DFT results

[r2SCAN] Hf4Zn4Hg2Ba7O21 (I-4m2): shear modulus G = 33 GPa, Young modulus = 87 GPa
[r2SCAN] Ca3Li4O5 (R-3m): shear modulus G = 77 GPa, Young modulus = 185 GPa
[r2SCAN] BaSrSn (Pnma): shear modulus G = 16 GPa, Young modulus = 40 GPa
[r2SCAN+rVV10] NOF6B (P1): shear modulus G = 8 GPa, Young modulus = 21 GPa
[r2SCAN+rVV10] K4Ba3Bi7O21 (R-3m): shear modulus G = 78 GPa, Young modulus = 194 GPa
[r2SCAN+rVV10] Th6Rb12Se19 (Cm): shear modulus G = 14 GPa, Young modulus = 35 GPa
[r2SCAN+rVV10] Sb2Se5 (P2_1): shear modulus G = 10 GPa, Young modulus = 22 GPa
[r2SCAN] Lu4Sb3Se (Cmmm): shear modulus G = 46 GPa, Young modulus = 114 GPa
[r2SCAN] Mg2ZrSnO6 (R3): shear modulus G = 79 GPa, Young modulus = 203 GPa
[r2SCAN] rock-salt TlBr (Fm-3m): shear modulus G = 6 GPa, Young modulus = 18 GPa; vs experimental value: TlBr (Pm-3m): shear modulus = 8.7 GPa, Young's modulus = 23 GPa
[r2SCAN] Nb2ZrC3 (Immm): shear modulus G = 202 GPa, Young modulus = 489 GPa
[PBEsol] Zr3HfMg2N6 (C2/m): shear modulus G = 157 GPa, Young modulus = 381 GPa